Simulation summary

tetragonal NH$_{4}$AgMoS$_{4}$ (I$\bar{4}$) | r2SCAN+rVV10 and r2SCAN | average electronic dielectric constant 5.60
orthorhombic MgNiGeO$_{4}$ (Imma) | r2SCAN+U (remark: without LO-TO splitting) | highest-frequency Γ mode without LO–TO splitting 767 cm-1
hexagonal Ni$_{6}$BP$_{2}$ (P$\bar{6}$2m) | DFT-r2SCAN | electron–phonon coupling constant λ 0.15 | percentage of the electron-phonon coupling constant λ from the three lowest branches 32 % | SC transition temperature (Tc) 0.00 K | anisotropic T$_{c}$ 0.00 K | Sommerfeld constant γ including the electron-phonon factor (1 + λ) 5.2 mJ/(K² mol of formula units) | total DOS at the Fermi level (both spins) 0.21 per eV per atom
tetragonal AgMg$_{2}$InS$_{4}$ (I$\bar{4}$2m), p-type transport | r2SCAN+SOC | Seebeck coefficient α for a doping density of 1e+18/cm³ at 900 K 834 μV/K | Seebeck coefficient α for a doping density of 1e+19/cm³ at 900 K 636 μV/K | Seebeck coefficient α for a doping density of 1e+20/cm³ at 900 K 438 μV/K | Seebeck coefficient α for a doping density of 1e+21/cm³ at 900 K 241 μV/K